compound; system; theory; remark; EB(Zr 3d5/2) (adsorbate-free surface E_vac = 0, calibrated to one experimental line) [eV]
hydroxylated m-ZrO2(-111) at a bridging OH coverage of 4.5 nm⁻²; "surface Zr atom (bonded to 7 O and H; 1.2 Å below the adsorbate-free surface's top heavy atom) beside intact adsorbed SiH2(NEt2)2, at a coverage of 0.75/nm²"; HSE06 ΔSCF on r2SCAN+rVV10 geometries; "its lab check passed, but had no case like this; its calibration, in a metal, may not carry over; a bond of the surface opens; less sure for a transition metal in a compound"; 186.37